First-principles data

We ran DFT-r2SCAN on La3AuGa2 (space group P4/mmm) (-2.25% biaxial strain in the (001) plane, other dimensions held) and found that its DOS near E_F (about ±0.2 eV) is 0.817 states/eV per atom, its E_strained − E_unstrained is 10.74 meV/atom and its direction-averaged in-plane stress σ_ip (positive for tension) is -2.955 GPa. When monoclinic TiRhCu (space group C2/c, #15) (+3% biaxial strain parallel to (010)) is calculated with BLYP, the DOS near E_F (about ±0.2 eV) is 0.602 states/eV per atom, the E_strained − E_unstrained is 23.00 meV/atom and the direction-averaged in-plane stress σ_ip (positive for tension) is 7.418 GPa. We ran rSCAN on cubic ZrNi3B (space group Pm-3m, #221) and found that its DOS near E_F (about ±0.2 eV) is 0.877 states/eV per atom. When trigonal Sc2S (space group P-3m1, #164) is calculated with DFT-HSE06, the DOS near E_F (about ±0.2 eV) is 0.792 states/eV per atom and the avg. Fermi velocity v_F is 2.805 10⁵ m/s.